DFT results

DFT (r2SCAN) gives S on the O site in rocksalt MgO (charge state 0) (remark: such values missed their lab check, which had only other elements; the frozen core may make Mg's shifts 10 to 20% too large) an initial-state Mg 2p binding-energy shift from the perfect crystal (mean over 6 atoms 2.3 Å from the defect's centre) of 0.03 eV.